Simulation summary

## ordered Ba2.5Sr1.5CaZn (Imm2, no. 44)
rev-vdW-DF2 results
remark: doubtful: it includes the strain energy of another functional's geometry
formation enthalpy: -0.08 eV/atom

## Y2Ag2MgGa2 (P1), P1 order
r²SCAN+D3(BJ)-ATM results
remark: doubtful: it includes the strain energy of another functional's geometry
formation enthalpy: -0.39 eV/atom